Simulation summary

According to HISS, palladium substituting for zirconium in m-ZrO2 (N↑ − N↓ equivalent to 1 μB at q = -1 and 0 μB at q = -2, higher-lying local minimum at q = -2) (remark: a lower electronic state was found; the host also self-traps holes; such barriers missed their lab check, and real ones can be far lower) has a classical h⁺ capture barrier (CCD curve crossing, q_initial = -2) of 1.67 eV and a non-radiative hole-capture barrier by Marcus theory, starting from charge state -2 of 1.34 eV.
According to HSE06 hybrid DFT, a vacancy–silicon defect pair (v(O)–Si(Hf)) in monoclinic HfO2 (O site type: 3 × Hf at mean 2.08 Å, spin polarization 1 μB at q = -1 and 0 μB at q = -2) (remark: such barriers missed their lab check, and real ones can be far lower) has a height of the crossing point above the initial-state minimum in the configuration coordinate diagram, electron capture at q = -1 of 0.02 eV and a nonradiative electron capture barrier in the Marcus approximation, charge state -1 before capture of 0.02 eV.
At the r2SCAN meta-GGA level, a vacancy–sulfur defect pair (v(Ga)–S(O)) in monoclinic Ga2O3 (Ga site with 4 O neighbours at a mean 1.84 Å and O site with 3 Ga neighbours at a mean 1.91 Å, magnetic moment 0 μ_B at q = -1 and 1 μ_B at q = -2, metastable configuration at q = -1) (remark: the same atoms are lower as another defect; a lower electronic state was found; one charge is never the lowest (negative U); one vibration describes it poorly; such barriers missed their lab check, and real ones can be far lower) shows a height of the crossing point above the initial-state minimum in the configuration coordinate diagram, electron capture at q = -1 of 0.30 eV.
At the DD-r2SCAN level, a zirconium–oxygen divacancy (v(Zr)–v(O)) in HfZrO4 in Pc (O site, CN = 2 Hf + 1 Zr, ⟨d⟩ = 2.11 Å, M = 0 μB (q = +2) and 1 μB (q = +1), metastable geometry for q = +2) (remark: a lower electronic state was found; one vibration describes it poorly; the carrier changes its orbital on the way; the host also self-traps holes; such barriers missed their lab check, and real ones can be far lower) shows a classical h⁺ capture barrier (CCD curve crossing, q_initial = +1) of 0.55 eV.
At the r2SCAN meta-GGA level, the hydrogen interstitial in hexagonal GeO2 (total magnetic moment 1 μB for q = 0 and 0 μB for q = -1) (remark: one charge is never the lowest (negative U); one vibration describes it poorly; such barriers missed their lab check, and real ones can be far lower) shows a height of the crossing point above the initial-state minimum in the configuration coordinate diagram, electron capture at q = 0 of 0.29 eV.
At the DD-r2SCAN level, chromium substituting for aluminum in AlN (total magnetic moment 1 μB for q = +2 and 2 μB for q = +1) (remark: such barriers missed their lab check, and real ones can be far lower) shows a classical h⁺ capture barrier (CCD curve crossing, q_initial = +1) of 0.06 eV and a non-radiative hole-capture barrier by Marcus theory, starting from charge state +1 of 0.06 eV.
According to HISS, bismuth substituting for lanthanum in hexagonal La2O3 in P-3m1 (total magnetic moment 1 μB for q = -1 and 0 μB for q = -2) (remark: one charge is never the lowest (negative U); the same atoms are lower as another defect; such barriers missed their lab check, and real ones can be far lower) has a height of the crossing point above the initial-state minimum in the configuration coordinate diagram, electron capture at q = -1 of 0.03 eV and a nonradiative electron capture barrier in the Marcus approximation, charge state -1 before capture of 0.03 eV.
At the r2SCAN meta-GGA level, substitutional tungsten in Ge (total magnetic moment 2 μB for q = 0 and 1 μB for q = -1) (remark: the spin is unsure; one charge would lose its carrier to a band; such barriers missed their lab check, and real ones can be far lower) shows a height of the crossing point above the initial-state minimum in the configuration coordinate diagram, electron capture at q = 0 of 0.09 eV, a nonradiative electron capture barrier in the Marcus approximation, charge state 0 before capture of 0.09 eV, a classical h⁺ capture barrier (CCD curve crossing, q_initial = -1) of 1.26 eV and a non-radiative hole-capture barrier by Marcus theory, starting from charge state -1 of 1.06 eV.
According to r2SCAN meta-GGA, a vacancy–lanthanum defect pair (v(O)–La(Al)) in sapphire (Al2O3) (N↑ − N↓ equivalent to 0 μB at q = +2 and 1 μB at q = +1, higher-lying local minimum at q = +2) (remark: such barriers missed their lab check, and real ones can be far lower) has a height of the crossing point above the initial-state minimum in the configuration coordinate diagram, electron capture at q = +2 of 1.36 eV, a nonradiative electron capture barrier in the Marcus approximation, charge state +2 before capture of 1.23 eV, a classical h⁺ capture barrier (CCD curve crossing, q_initial = +1) of 0.54 eV and a non-radiative hole-capture barrier by Marcus theory, starting from charge state +1 of 0.48 eV.
At the r2SCAN meta-GGA level, platinum substituting for indium in InP (total magnetic moment 3 μB for q = 0 and 2 μB for q = -1) (remark: the spin is unsure; from an extrapolated curve; such barriers missed their lab check, and real ones can be far lower) shows a height of the crossing point above the initial-state minimum in the configuration coordinate diagram, electron capture at q = 0 of 0.10 eV and a classical h⁺ capture barrier (CCD curve crossing, q_initial = -1) of 0.39 eV.
At the DD-r2SCAN level, chromium substituting for titanium in anatase (TiO2) (total magnetic moment 2 μB for q = 0 and 3 μB for q = -1) (remark: the carrier changes its orbital on the way; such barriers missed their lab check, and real ones can be far lower) shows a height of the crossing point above the initial-state minimum in the configuration coordinate diagram, electron capture at q = 0 of 0.19 eV and a nonradiative electron capture barrier in the Marcus approximation, charge state 0 before capture of 0.24 eV.
According to HISS, chromium substituting for tin in rutile SnO2 (total magnetic moment 1 μB for q = +1 and 2 μB for q = 0) (remark: the spin is unsure; such barriers missed their lab check, and real ones can be far lower) has a height of the crossing point above the initial-state minimum in the configuration coordinate diagram, electron capture at q = +1 of 1.22 eV, a nonradiative electron capture barrier in the Marcus approximation, charge state +1 before capture of 1.73 eV, a classical h⁺ capture barrier (CCD curve crossing, q_initial = 0) of 0.06 eV and a non-radiative hole-capture barrier by Marcus theory, starting from charge state 0 of 0.08 eV.
According to HSE06 hybrid DFT, a hydrogen–carbon defect pair (H(i)–C(O)) in cubic In2O3 (total magnetic moment 1 μB for q = 0 and 0 μB for q = -1) (remark: one charge is never the lowest (negative U); the carrier changes its orbital on the way; the host also self-traps holes; from an extrapolated curve; such barriers missed their lab check, and real ones can be far lower) has a classical h⁺ capture barrier (CCD curve crossing, q_initial = -1) of 0.96 eV.
At the r2SCAN meta-GGA level, a carbon–carbon defect pair (C(Si)–C(Si)) in beta-Si3N4 in P6_3/m (N↑ − N↓ equivalent to 1 μB at q = +1 and 0 μB at q = 0, higher-lying local minimum at q = +1) (remark: the pair isn't bound at some charges; from an extrapolated curve; such barriers missed their lab check, and real ones can be far lower) shows a classical h⁺ capture barrier (CCD curve crossing, q_initial = 0) of 0.09 eV and a non-radiative hole-capture barrier by Marcus theory, starting from charge state 0 of 0.10 eV.
At the DD-r2SCAN level, oxygen substituting for antimony in GaSb (total magnetic moment 0 μB for q = +1 and 1 μB for q = 0) (remark: one charge is never the lowest (negative U); from an extrapolated curve; such barriers missed their lab check, and real ones can be far lower) shows a classical h⁺ capture barrier (CCD curve crossing, q_initial = 0) of 0.01 eV.
According to HISS, hafnium substituting for yttrium in cubic Y2O3 in Ia-3 (Y site surrounded by 6 O atoms averaging 2.28 Å away, m_tot(q = 0) = 1 μB, m_tot(q = -1) = 0 μB, q = 0 not in its ground-state configuration) (remark: a lower electronic state was found; such barriers missed their lab check, and real ones can be far lower) has a height of the crossing point above the initial-state minimum in the configuration coordinate diagram, electron capture at q = 0 of 0.16 eV and a nonradiative electron capture barrier in the Marcus approximation, charge state 0 before capture of 0.14 eV.